Computed values

CsLiWO4 (C2221) / r²SCAN / net spin moment: 0.0 μ_B/atom
CsZnSb (cesium zinc antimonide) (P6_3/mmc, #194) / r²SCAN+rVV10 / net spin moment: 0.0 μ_B/atom
CsSb4O6I (P6/mmm, #191) / HSE06+D3 / net spin moment: 0.0 μ_B/atom
Mo-Al compound Mo3Al8 (C2/m, #12) / r²SCAN / net spin moment: 0.0 μ_B/atom
Ba-Sr-Ir compound BaSrIr (F-43m, #216) / GGA-PBE / net spin moment: 0.0 μ_B/atom
BaAuSb (barium gold antimonide) (P6_3/mmc, #194) / r²SCAN+rVV10 / net spin moment: 0.0 μ_B/atom
CoAl3O6 (cobalt aluminum oxide) (R3, #146) / r²SCAN / net spin moment: 0.0 μ_B/atom
HfTa4C5 (I4/m) / r²SCAN / net spin moment: 0.0 μ_B/atom
Rb2CdF4 (I4/mmm) / rev-vdW-DF2 / net spin moment: 0.0 μ_B/atom
Rb2CaHf11N16 (rubidium calcium hafnium nitride) (P2/m, #10) / r²SCAN / net spin moment: 0.0 μ_B/atom
ReGaSi (rhenium gallium silicide) (P4/nmm, #129) / r²SCAN / net spin moment: 0.0 μ_B/atom
Cu4Zn2Sc2S7 (copper zinc scandium sulfide) (P3m1, #156) / r²SCAN / net spin moment: 0.0 μ_B/atom
titanium diphosphide (TiP2) (Cmc2_1, #36) / r²SCAN / net spin moment: 0.0 μ_B/atom
Ba2PtAg (P-3m1) / r²SCAN / net spin moment: 0.0 μ_B/atom
TlThN (thallium thorium nitride) (P4/nmm, #129) / r²SCAN / net spin moment: 0.0 μ_B/atom
Hf-Cu-In compound Hf2Cu2In (P4/mbm, #127) / r²SCAN / net spin moment: 0.0 μ_B/atom
Zr2Sn2C (zirconium tin carbide) (R-3m, #166) / r²SCAN / net spin moment: 0.0 μ_B/atom
rubidium hydrosulfide (RbHS) (P2_1/m, #11) / r²SCAN+rVV10 / net spin moment: 0.0 μ_B/atom
platinum monoboride (PtB) (P6_3/mmc, #194) / r²SCAN / net spin moment: 0.0 μ_B/atom
La3ThON3 (Pm-3m) / r²SCAN / net spin moment: 0.0 μ_B/atom
demicheleite-(Br) (bismuth sulfobromide) / r²SCAN+rVV10 / net spin moment: 0.0 μ_B/atom
Ba-Pt compound BaPt (Cmcm, #63) / r²SCAN / net spin moment: 0.0 μ_B/atom
CsAu3Ga2Sb2 (cesium gold gallium antimonide) (P-4m2, #115) / r²SCAN+rVV10 / net spin moment: 0.0 μ_B/atom
CdAlI4 (cadmium aluminum iodide) (P-1, #2) / HSE06+D3 / net spin moment: 0.0 μ_B/atom
NaCu2Se2 (sodium copper selenide) (I4/mmm, #139) / GGA-PBE / net spin moment: 0.0 μ_B/atom
matlockite-type barium hydride chloride / r²SCAN / net spin moment: 0.0 μ_B/atom
V2BC (Cmcm, #63) / r²SCAN+rVV10 / net spin moment: 0.0 μ_B/atom
LaRuGe (P4/nmm) / GGA-PBE / net spin moment: 0.0 μ_B/atom
WSeBr (P-1) / r²SCAN+rVV10 / net spin moment: 0.0 μ_B/atom
Si2O3Cl2 (P321, #150) / BEEF-vdW / net spin moment: 0.0 μ_B/atom
CdSc2Se4 (Fd-3m) / r²SCAN+rVV10 / net spin moment: 0.0 μ_B/atom
L12 Pt3Pb (Pm-3m, #221) / GGA-PBE / net spin moment: 0.0 μ_B/atom